Simulation summary

bare TiN(100), reaction C2H5O* → C2H4 + O* + H* at a full inhibitor layer of ethanol (bound by EtOH → C2H5O* + ½ H2; 6.7 per nm²), 1.78 nm² cell / transition-state theory on optB88-vdW//r²SCAN+rVV10 (remark: r2SCAN+rVV10 missed its lab check on layers' densities and losses; with estimated vibrations) / Arrhenius E_a,fwd at 250 °C 2.06 eV / log10 of the forward rate constant in s⁻¹ at 250 °C -6.9 / log10 k_r (reverse reaction, k_r in s⁻¹) at 250 °C 8.1 / Arrhenius desorption energy E_des of the gaseous product, T = 250 °C 0.33 eV / common logarithm of k_des in s⁻¹ for the volatile product at 250 °C 13.0